Calculated properties

r2SCAN+rVV10 predicts that a surface Ti atom (bonded to H and 5 N; 0.1 Å below the adsorbate-free surface's top heavy atom; one of 2 alike) beside intact adsorbed SiH3(NMe2) on clean TiN(100) surface (at a coverage of 0.86/nm²) has a d(Ti–H) of 1.99 Å, a Ti-N bond length (min) of 2.03 Å and a max. Ti-N bond distance of 2.21 Å.